Simulation summary

LaSe₄Ta (space group Cmc2₁), at 1 GPa; r²SCAN; lattice constant a 5.036 Å; lattice constant b 17.58 Å; lattice constant c 7.070 Å; density 6.746 g/cm³; mean distance to the nearest neighbour 2.587 Å; shortest distance from Ta to its first shell of neighbours 2.402 Å
O₃ScY (space group R3̄c); PBE; lattice constant a 5.746 Å; lattice constant c 15.03 Å; density 4.216 g/cm³; mean distance to the nearest neighbour 2.030 Å [expt.: O3ScY (perovskite, Pnma): density 4.931 g/cm³ (from unit-cell volume)]
YSc2InN4 (space group Pmm2), +2% biaxial strain in the (001) plane; r²SCAN; lattice constant a 3.357 Å; lattice constant b 4.754 Å; lattice constant c 6.505 Å; density 5.593 g/cm³; mean distance to the nearest neighbour 2.300 Å; shortest distance from In to its first shell of neighbours 2.359 Å
Bi₃In₅ (space group I4/mcm), -3% uniaxial strain along [110]; LDA; lattice constant a 8.201 Å; lattice constant c 12.82 Å; density 9.262 g/cm³; mean distance to the nearest neighbour 3.146 Å; shortest distance from Bi to its first shell of neighbours 3.067 Å; longest distance from Bi to its first shell of neighbours 3.547 Å [expt.: unstrained Bi3In5 (tetragonal, I4/mcm): a = 8.544, c = 12.68 Å]
Ni₂Pd (space group Immm); PBE; lattice constant a 2.652 Å; lattice constant b 3.569 Å; lattice constant c 7.929 Å; density 9.906 g/cm³; mean distance to the nearest neighbour 2.549 Å; shortest distance from Pd to its first shell of neighbours 2.587 Å
BaO₃P (space group P2₁/c), -1.5% uniaxial strain along [100]; PBEsol; lattice constant a 6.086 Å; lattice constant b 6.819 Å; lattice constant c 9.928 Å; density 4.127 g/cm³; mean distance to the nearest neighbour 1.774 Å; shortest distance from Ba to its first shell of neighbours 2.702 Å
MgCu2-type W₂Zr, -1.2% uniaxial strain along [111]; PBEsol; lattice constant a 7.566 Å; density 14.08 g/cm³; mean distance to the nearest neighbour 2.812 Å; shortest distance from W to its first shell of neighbours 2.661 Å; longest distance from W to its first shell of neighbours 2.689 Å; mean transverse strain 0.383 % [expt.: unstrained W2Zr (C15 (Cu2Mg type), Fd-3m): a = 7.61 Å; unstrained W2Zr (Cu2Mg type, Fd-3m): density 14.31 g/cm³]
Ga₂Ni₃Pr (space group P6̄2m); PBE; lattice constant a 8.924 Å; lattice constant c 4.127 Å